CoMnBaP2, film with its surfaces parallel to the (100) planes, about 8 Å thick, with Cu for the outermost Mn / GGA-PBEsol / average nearest-neighbor distance: 2.357 Å / distance between the outermost atomic planes: 6.202 Å / distance from a substituted site to the nearest host atom in the film: 2.163 Å
trigonal AgPt2Te3 (space group P-3m1, no. 164), (0001) facet, 10.3 Å film / r²SCAN / average nearest-neighbor distance: 2.660 Å / height difference between the highest and lowest nuclei in the film: 8.223 Å / closest atom–atom distance: 2.622 Å
monoclinic In2Ba2O5 (space group C2/m, no. 12), (001) facet, 17.8 Å film / HSE06 / average nearest-neighbor distance: 2.168 Å / height difference between the highest and lowest nuclei in the film: 17.05 Å / closest atom–atom distance: 1.978 Å
Y2PdSe (space group R-3m), (11-20) surface, 5.9 Å film / r²SCAN / average nearest-neighbor distance: 2.774 Å / height difference between the highest and lowest nuclei in the film: 4.149 Å / closest atom–atom distance: 2.689 Å
tetragonal Tl2BeGeTe4 (space group I-42m, no. 121), (001) facet, 16.4 Å film / HSE06 / average nearest-neighbor distance: 2.733 Å / height difference between the highest and lowest nuclei in the film: 16.81 Å / closest atom–atom distance: 2.407 Å
cubic Mo3Ti (space group Fm-3m, no. 225), (110) facet, 6.6 Å film / r²SCAN / average nearest-neighbor distance: 2.673 Å / height difference between the highest and lowest nuclei in the film: 4.518 Å / closest atom–atom distance: 2.621 Å
YScPd4Sn2 (space group R-3m), (11-20) surface, 11.6 Å film / r²SCAN / average nearest-neighbor distance: 2.749 Å / height difference between the highest and lowest nuclei in the film: 9.711 Å / closest atom–atom distance: 2.614 Å
tetragonal Zn2Au3Ti (space group P4/mmm, no. 123), (110) facet, 6.5 Å film / r²SCAN / average nearest-neighbor distance: 2.706 Å / height difference between the highest and lowest nuclei in the film: 4.613 Å / closest atom–atom distance: 2.657 Å
orthorhombic Nb3B4 (space group Immm, no. 71), (010) facet, 6.6 Å film / r²SCAN / average nearest-neighbor distance: 2.027 Å / height difference between the highest and lowest nuclei in the film: 4.912 Å / closest atom–atom distance: 1.751 Å
monoclinic VHfSe4 (space group P2_1/m, no. 11), atomically thin sheet, 1 layer / r2SCAN+D3(BJ) / average nearest-neighbor distance: 2.549 Å / distance between the outermost atomic planes: 3.193 Å / cell length a: 3.573 Å / lattice parameter b: 12.37 Å
orthorhombic MnCrV3 (space group Cmcm, no. 63), (001) facet, 8.1 Å film / r²SCAN / average nearest-neighbor distance: 2.394 Å / height difference between the highest and lowest nuclei in the film: 6.055 Å / closest atom–atom distance: 2.342 Å
SrMg2As2 (space group P-3m1), (11-20) surface, 4.4 Å film / HSE06 / average nearest-neighbor distance: 2.679 Å / height difference between the highest and lowest nuclei in the film: 2.223 Å / closest atom–atom distance: 2.580 Å
α-FeSi2, (101) facet, 11.9 Å film / r²SCAN / average nearest-neighbor distance: 2.289 Å / height difference between the highest and lowest nuclei in the film: 10.42 Å / closest atom–atom distance: 2.236 Å
monoclinic BiMgS2Br (space group C2/m, no. 12), (100) facet, 12.6 Å film / HSE06 / average nearest-neighbor distance: 2.549 Å / height difference between the highest and lowest nuclei in the film: 11.09 Å / closest atom–atom distance: 2.463 Å
NbCoGe (space group Pnma), (010) surface, 3.7 Å film / r²SCAN / average nearest-neighbor distance: 2.404 Å / height difference between the highest and lowest nuclei in the film: 2.749 Å / closest atom–atom distance: 2.396 Å
orthorhombic CoFe2Mn3 (space group Cmm2, no. 35), (010) facet, 7.9 Å film / GGA-PBEsol (remark: doubtful) / average nearest-neighbor distance: 2.338 Å / height difference between the highest and lowest nuclei in the film: 6.371 Å / closest atom–atom distance: 2.241 Å
tetragonal AlW4Nb5 (space group P4/mmm, no. 123), (101) facet, 12.7 Å film / r²SCAN / average nearest-neighbor distance: 2.713 Å / height difference between the highest and lowest nuclei in the film: 12.11 Å / closest atom–atom distance: 2.568 Å
Mn3P, film with its surfaces parallel to the (001) planes, about 9 Å thick, with Fe for the outermost Mn / GGA-PBEsol (remark: doubtful) / average nearest-neighbor distance: 2.270 Å / distance between the outermost atomic planes: 7.041 Å / distance from a substituted site to the nearest host atom in the film: 2.288 Å
monoclinic Ge3S2I2 (space group C2/m, no. 12), atomically thin sheet, 2 layers / r2SCAN+rVV10 / average nearest-neighbor distance: 2.579 Å / distance between the outermost atomic planes: 13.38 Å / avg. interlayer spacing: 7.840 Å
orthorhombic Sc5Si2Te2 (space group Cmce, no. 64), (110) facet, 12.9 Å film / r²SCAN / average nearest-neighbor distance: 2.751 Å / height difference between the highest and lowest nuclei in the film: 12.51 Å / closest atom–atom distance: 2.604 Å
tetragonal ordered Mg0.5Cd0.5S (space group P-4m2, no. 115), (100) facet, 14.2 Å film / HSE06 / average nearest-neighbor distance: 2.454 Å / height difference between the highest and lowest nuclei in the film: 12.57 Å / closest atom–atom distance: 2.370 Å
tetragonal Au4Ta (space group I4/mmm, no. 139), (110) facet, 8.2 Å film / r²SCAN / average nearest-neighbor distance: 2.830 Å / height difference between the highest and lowest nuclei in the film: 6.363 Å / closest atom–atom distance: 2.772 Å
Y5RuCu4 (space group P4/mmm), (110) surface, 7.2 Å film / r²SCAN / average nearest-neighbor distance: 2.883 Å / height difference between the highest and lowest nuclei in the film: 4.926 Å / closest atom–atom distance: 2.755 Å
tetragonal Al2Co3Si (space group P4/mmm, no. 123), (110) facet, 5.9 Å film / r²SCAN / average nearest-neighbor distance: 2.380 Å / height difference between the highest and lowest nuclei in the film: 4.112 Å / closest atom–atom distance: 2.284 Å
tetragonal BiSn4Te5 (space group I4/m, no. 87), (110) facet, 14.1 Å film / r²SCAN / average nearest-neighbor distance: 3.014 Å / height difference between the highest and lowest nuclei in the film: 12.62 Å / closest atom–atom distance: 2.942 Å
ThPd2Ge2, (100) film, about 8 Å thick, with Sn for the outermost Ge / GGA-PBEsol / average nearest-neighbor distance: 2.631 Å / distance between the outermost atomic planes: 7.662 Å / distance from a substituted site to the nearest host atom in the film: 2.634 Å
monoclinic Pt2TiHfSe8 (space group C2, no. 5), atomically thin sheet, 2 layers / rVV10 (remark: doubtful: the cells may differ in a second way, such as a distortion that only some of them made, so their differences needn't come from the stated change) / average nearest-neighbor distance: 2.542 Å
tetragonal Ir2HfMg (space group P4/mmm, no. 123), (110) facet, 4.5 Å film / r²SCAN / average nearest-neighbor distance: 2.649 Å / height difference between the highest and lowest nuclei in the film: 2.483 Å / closest atom–atom distance: 2.624 Å
tetragonal CuAg2Mg (space group I-4m2, no. 119), (100) facet, 9.8 Å film / r²SCAN / average nearest-neighbor distance: 2.735 Å / height difference between the highest and lowest nuclei in the film: 8.146 Å / closest atom–atom distance: 2.681 Å
In2AuCoSb2 (space group R-3m), (11-20) surface, 8.9 Å film / r²SCAN / average nearest-neighbor distance: 2.599 Å / height difference between the highest and lowest nuclei in the film: 7.045 Å / closest atom–atom distance: 2.500 Å
tetragonal ZnCoIr2 (space group P4mm, no. 99), (110) facet, 7.6 Å film / GGA-PBEsol / average nearest-neighbor distance: 2.511 Å / height difference between the highest and lowest nuclei in the film: 5.990 Å / closest atom–atom distance: 2.461 Å
tetragonal Zn4Ni5Cr (space group P4/mmm, no. 123), (110) facet, 7.3 Å film / r²SCAN / average nearest-neighbor distance: 2.419 Å / height difference between the highest and lowest nuclei in the film: 5.816 Å / closest atom–atom distance: 2.309 Å